{"compound": "monoclinic zirconia", "system": "Oᵢ-Si_Zr complex, charge +1, at a 3-fold site of O, C1 symmetry, atom: the defect's Si, with 6 O as neighbours", "method": "DFT (r2SCAN)", "Einstein frequency along the stiffest axis (all other atoms fixed) [cm-1]": 568, "Einstein wavenumber along the intermediate principal axis (all other atoms fixed) [cm-1]": 449, "single-atom vibrational frequency in the softest direction with all other atoms frozen [cm-1]": 422}
{"compound": "ordered Hf₀.₅Zr₀.₅O₂", "space_group": "Pc", "system": "Oᵢ, polar orthorhombic phase, Hf and Zr in alternate (001) planes, charge -2, C1 symmetry, atom: the defect's O, with 3 Zr, 1 Hf and 5 O as neighbours", "method": "DFT (r2SCAN)", "Einstein frequency along the stiffest axis (all other atoms fixed) [cm-1]": 636, "Einstein wavenumber along the intermediate principal axis (all other atoms fixed) [cm-1]": 568, "single-atom vibrational frequency in the softest direction with all other atoms frozen [cm-1]": 418}
{"compound": "c-boron nitride", "system": "C_N-Be_B complex, charge -1, C3v symmetry, atom: the defect's Be, with 3 N and 1 C as neighbours", "method": "DFT (r2SCAN)", "Einstein frequency along the stiffest axis (all other atoms fixed) [cm-1]": 846, "Einstein wavenumber along the intermediate principal axis (all other atoms fixed) [cm-1]": 837, "single-atom vibrational frequency in the softest direction with all other atoms frozen [cm-1]": 698}